Calculations on the reaction HfCp(NMe2)3 → Hf(C5H5)(NMe2)2* + NMe2* (HfCp(NMe2)3 = (cyclopentadienyl)tris(dimethylamido)hafnium) at a full inhibitor layer of trimethoxy(propyl)silane (bound by Si(nPr)(OMe)3 → SiC5H13O2* + CH2O* + ½ H2; 2.0 per nm²) on bare W(110) surface (1.48 nm² supercell) with r2SCAN+rVV10 (remark: not checked against measurements; from a constrained structure, not a true saddle; the inhibitors move aside, over an unknown barrier) yield a transition-state energy relative to the separated reactants of 3.21 eV, a reaction barrier from the adsorbed state of 4.13 eV and a change in transition-state energy due to the inhibitor (inhibited − uninhibited, most favorable site on each) of 6.18 eV.
With r2SCAN+rVV10, we obtain for the reaction O-H* + MoO2Cl2 → O-MoO2Cl* + HCl at a full inhibitor layer of trimethoxy(propyl)silane (bound by Si(nPr)(OMe)3 + H* → SiC5H13O2* + CH4O; 2.5 per nm²), less one molecule per cell, on OH-terminated amorphous HfO2 (6.7 OH nm⁻²) (1.19 nm² supercell) (remark: not checked against measurements; an unconfirmed saddle; one patch of a glass that a learned potential made) a transition-state energy relative to the separated reactants of -0.70 eV, a reaction barrier from the adsorbed state of 0.82 eV and a change in transition-state energy due to the inhibitor (inhibited − uninhibited, most favorable site on each) of 0.42 eV.